Simulation summary

indium zinc oxide (amorphous, 5 In per 1 Zn), In atom (bonded to 5 O and 1 H; to 5 O without the defect; 2.16 Å from the defect) at interstitial H (charge -1; as H on metal; nearest metals In at 1.9 Å, In at 2.0 Å, In at 2.2 Å, In at 3.2 Å and Zn at 3.3 Å); HSE06 on r2SCAN geometries (remark: such values missed their lab check, which had only other elements; a learned potential made the glass; usually not the lowest form at this charge); quadrupole coupling C_Q of ¹¹⁵In 257 MHz
indium gallium oxide (amorphous, 3 In per 1 Ga), In atom (bonded to 6 O; 3.54 Å from the defect) at an O vacancy (charge 0; the missing O was bonded to 1 In and 2 Ga; nearest metals Ga at 2.0 Å, In at 2.0 Å, Ga at 2.7 Å, Ga at 3.2 Å and In at 3.5 Å); LAK on r2SCAN geometries (remark: such values missed their lab check, which had only other elements; a learned potential made the glass); quadrupole coupling C_Q of ¹¹⁵In 184 MHz
amorphous In-Zn oxide (In:Zn = 1:1), In atom (bonded to 5 O; 3.84 Å from the defect) at an O vacancy (charge +2; the missing O was bonded to 3 In and 1 Zn; nearest metals In at 2.1 Å, Zn at 2.5 Å, In at 2.6 Å, In at 2.6 Å and In at 3.5 Å); LAK on r2SCAN geometries (remark: such values missed their lab check, which had only other elements; a learned potential made the glass; includes a lasting rearrangement of the glass); quadrupole coupling C_Q of ¹¹⁵In -457 MHz
amorphous In-Ga-Zn-O (In:Ga:Zn = 3:1:1), In atom (bonded to 5 O; to 6 O without the defect; 3.11 Å from the defect) at an O vacancy holding one H (charge +1; as H on metal; the missing O was bonded to 2 In and 2 Zn; nearest metals Zn at 1.8 Å, In at 2.2 Å, Zn at 2.6 Å, In at 3.1 Å and Ga at 3.1 Å); HSE06 on r2SCAN geometries (remark: such values missed their lab check, which had only other elements; a learned potential made the glass); quadrupole coupling C_Q of ¹¹⁵In 270 MHz
amorphous In-Ga-Zn-O (In:Ga:Zn = 1:1:2), In atom (bonded to 5 O at 2.04 to 2.25 Å), defect-free, melt-quenched sample 1; r2SCAN (remark: such values missed their lab check, which had only other elements; a learned potential made the glass; the sign means little, as η is near 1); quadrupole coupling C_Q of ¹¹⁵In -177 MHz; field-gradient asymmetry η 0.96
indium zinc oxide (amorphous, 2 In per 1 Zn), In atom (neighbours O at 2.06, 2.15, 2.17, 2.37 and 2.44 Å; H at 1.81 Å; nearest metal Zn at 3.13 Å; 1.81 Å from the defect) at an O vacancy holding two H (charge 0; as two H on metals; the missing O was bonded to 4 In; nearest metals In at 2.1 Å, In at 2.2 Å, In at 2.7 Å, In at 3.0 Å and In at 3.5 Å); HSE06 on r2SCAN geometries (remark: such values missed their lab check, which had only other elements; a learned potential made the glass; the structure isn't a minimum in HSE06); quadrupole coupling C_Q of ¹¹⁵In 396 MHz; field-gradient asymmetry η 0.81
amorphous In-Ga-Zn-O (In:Ga:Zn = 4:2:3), In atom (bonded to 6 O; 3.70 Å from the defect) at an O vacancy holding one H (charge -1; as H on metal; the missing O was bonded to 2 In and 1 Ga; nearest metals Ga at 1.7 Å, In at 2.1 Å, Zn at 2.7 Å, In at 3.4 Å and Zn at 3.5 Å); LAK on r2SCAN geometries (remark: such values missed their lab check, which had only other elements; a learned potential made the glass; it may ionize in a larger cell; metals trap two of the electrons, and in HSE06 such forms are almost never as stable as charge +1; includes a lasting rearrangement of the glass); quadrupole coupling C_Q of ¹¹⁵In -159 MHz
amorphous In-Ga oxide (In:Ga = 1:1), In atom (bonded to 6 O; to 5 O without the defect; 2.70 Å from the defect) at interstitial H (charge +1; as a hydroxyl; nearest metals In at 2.7 Å, Ga at 2.7 Å, In at 2.7 Å, Ga at 2.8 Å and In at 2.9 Å); HSE06 on r2SCAN geometries (remark: such values missed their lab check, which had only other elements; a learned potential made the glass; includes a lasting rearrangement of the glass); quadrupole coupling C_Q of ¹¹⁵In -176 MHz
amorphous In-Ga-Zn-O (In:Ga:Zn = 2:2:1), In atom (bonded to 4 O at 2.02 to 2.12 Å), defect-free, melt-quenched sample 4; LAK on r2SCAN geometries (remark: such values missed their lab check, which had only other elements; a learned potential made the glass); quadrupole coupling C_Q of ¹¹⁵In 236 MHz
amorphous InGaZnO4, In atom (bonded to 5 O; to 6 O without the defect; 2.32 Å from the defect) at an O vacancy (charge +2; the missing O was bonded to 3 In and 1 Ga; nearest metals Ga at 2.2 Å, In at 2.2 Å, In at 2.3 Å, In at 2.6 Å and Ga at 3.4 Å); HSE06 on r2SCAN geometries (remark: such values missed their lab check, which had only other elements; a learned potential made the glass); quadrupole coupling C_Q of ¹¹⁵In -204 MHz
amorphous In-Ga-Zn-O (In:Ga:Zn = 2:1:2), In atom (bonded to 6 O at 2.09 to 2.32 Å), defect-free, melt-quenched sample 2; HSE06 on r2SCAN geometries (remark: such values missed their lab check, which had only other elements; a learned potential made the glass); quadrupole coupling C_Q of ¹¹⁵In 183 MHz
indium gallium oxide (amorphous, 1 In per 2 Ga), In atom (bonded to 6 O at 2.05 to 2.24 Å), defect-free, melt-quenched sample 2; r2SCAN with semicore states (remark: such values missed their lab check, which had only other elements; a learned potential made the glass; the sign means little, as η is near 1); quadrupole coupling C_Q of ¹¹⁵In 196 MHz
amorphous In-Ga-Zn-O (In:Ga:Zn = 1:2:1), In atom (bonded to 5 O; 2.83 Å from the defect) at interstitial H (charge -1; as H on metal; nearest metals Ga at 1.5 Å, Ga at 2.7 Å, In at 2.8 Å, Ga at 3.0 Å and Ga at 3.0 Å); HSE06 on r2SCAN geometries (remark: such values missed their lab check, which had only other elements; a learned potential made the glass; usually not the lowest form at this charge; includes a lasting rearrangement of the glass); quadrupole coupling C_Q of ¹¹⁵In -246 MHz
indium gallium oxide (amorphous, 2 In per 1 Ga), In atom (bonded to 5 O; 2.80 Å from the defect) at interstitial H (charge -1; as a hydroxyl; nearest metals Ga at 2.4 Å, In at 2.7 Å, In at 2.8 Å, In at 2.8 Å and In at 3.2 Å); r2SCAN (remark: such values missed their lab check, which had only other elements; a learned potential made the glass; it may ionize in a larger cell; metals trap two of the electrons, and in HSE06 such forms are almost never as stable as charge +1); quadrupole coupling C_Q of ¹¹⁵In -126 MHz; field-gradient asymmetry η 0.55
amorphous In-Ga-Zn-O (In:Ga:Zn = 2:1:3), In atom (bonded to 5 O; 2.66 Å from the defect) at interstitial H (charge +1; as a hydroxyl; nearest metals Ga at 2.4 Å, In at 2.6 Å, In at 2.7 Å, In at 2.8 Å and In at 3.1 Å); HSE06 on r2SCAN geometries (remark: such values missed their lab check, which had only other elements; a learned potential made the glass); quadrupole coupling C_Q of ¹¹⁵In 148 MHz
amorphous In-Ga-Zn-O (In:Ga:Zn = 2:1:1), In atom (bonded to 5 O; 3.50 Å from the defect) at an O vacancy holding two H (charge 0; as two H on metals; the missing O was bonded to 2 In and 2 Zn; nearest metals Zn at 2.0 Å, In at 2.1 Å, In at 2.2 Å, Zn at 2.5 Å and Zn at 3.4 Å); LAK on r2SCAN geometries (remark: such values missed their lab check, which had only other elements; a learned potential made the glass; the sign means little, as η is near 1); quadrupole coupling C_Q of ¹¹⁵In -160 MHz
amorphous In-Ga-Zn oxide (In:Ga:Zn = 2:3:1), In atom (bonded to 6 O; 3.46 Å from the defect) at interstitial H (charge +1; as a hydroxyl; nearest metals Ga at 2.6 Å, In at 2.6 Å, Ga at 2.7 Å, In at 2.8 Å and In at 3.0 Å); HSE06 on r2SCAN geometries (remark: such values missed their lab check, which had only other elements; a learned potential made the glass; the sign means little, as η is near 1); quadrupole coupling C_Q of ¹¹⁵In -219 MHz
indium zinc oxide (amorphous, 1 In per 5 Zn), In atom (with a share of the trapped electrons; neighbours O at 2.10, 2.21 and 2.23 Å; nearest metal Zn at 2.60 Å; 4.26 Å from the defect) at interstitial H (charge -1; as a hydroxyl; nearest metals Zn at 2.3 Å, Zn at 2.3 Å, Zn at 2.6 Å, Zn at 2.7 Å and Zn at 2.9 Å); r2SCAN (remark: such values missed their lab check, which had only other elements; a learned potential made the glass; it may ionize in a larger cell; metals trap two of the electrons, and in HSE06 such forms are almost never as stable as charge +1); quadrupole coupling C_Q of ¹¹⁵In -280 MHz; field-gradient asymmetry η 0.33
amorphous In-Ga-Zn-O (In:Ga:Zn = 3:1:2), In atom (bonded to 5 O; 2.73 Å from the defect) at an O vacancy (charge +2; the missing O was bonded to 3 In; nearest metals In at 2.1 Å, In at 2.2 Å, In at 2.6 Å, In at 2.7 Å and Zn at 3.6 Å); r2SCAN (remark: such values missed their lab check, which had only other elements; a learned potential made the glass); quadrupole coupling C_Q of ¹¹⁵In 119 MHz; field-gradient asymmetry η 0.86
amorphous In-Ga-Zn-O (In:Ga:Zn = 4:1:1), In atom (bonded to 6 O at 2.13 to 2.26 Å), defect-free, melt-quenched sample 1; LAK on r2SCAN geometries (remark: such values missed their lab check, which had only other elements; a learned potential made the glass); quadrupole coupling C_Q of ¹¹⁵In -163 MHz
amorphous In-Ga-Zn oxide (In:Ga:Zn = 1:3:2), In atom (bonded to 5 O; 2.66 Å from the defect) at an O vacancy (charge +2; the missing O was bonded to 2 In, 1 Ga and 1 Zn; nearest metals Ga at 2.1 Å, In at 2.3 Å, Zn at 2.5 Å, In at 2.7 Å and Ga at 3.6 Å); HSE06 on r2SCAN geometries (remark: such values missed their lab check, which had only other elements; a learned potential made the glass; includes a lasting rearrangement of the glass); quadrupole coupling C_Q of ¹¹⁵In 452 MHz
a-In₂O₃, In atom (bonded to 5 O; 3.77 Å from the defect) at an O vacancy (charge +2; the missing O was bonded to 3 In; nearest metals In at 2.2 Å, In at 2.4 Å, In at 2.6 Å, In at 3.2 Å and In at 3.6 Å); r2SCAN (remark: such values missed their lab check, which had only other elements; a learned potential made the glass); quadrupole coupling C_Q of ¹¹⁵In -200 MHz; field-gradient asymmetry η 0.88
amorphous In-Ga-Zn-O (In:Ga:Zn = 5:1:6), In atom (bonded to 6 O; to 5 O without the defect; 3.76 Å from the defect) at an O vacancy holding one H (charge -1; as H on metal; the missing O was bonded to 1 In, 1 Ga and 2 Zn; nearest metals Zn at 2.0 Å, In at 2.1 Å, Zn at 2.3 Å, Ga at 2.4 Å and Zn at 2.9 Å); HSE06 on r2SCAN geometries (remark: such values missed their lab check, which had only other elements; a learned potential made the glass; it may ionize in a larger cell; metals trap two of the electrons, and in HSE06 such forms are almost never as stable as charge +1; the sign means little, as η is near 1); quadrupole coupling C_Q of ¹¹⁵In -181 MHz
amorphous In-Ga-Zn-O (In:Ga:Zn = 10:1:1), In atom (bonded to 6 O; 2.67 Å from the defect) at interstitial H (charge +1; as a hydroxyl; nearest metals In at 2.6 Å, In at 2.7 Å, In at 2.7 Å, Ga at 2.9 Å and In at 3.0 Å); HSE06 on r2SCAN geometries (remark: such values missed their lab check, which had only other elements; a learned potential made the glass); quadrupole coupling C_Q of ¹¹⁵In 262 MHz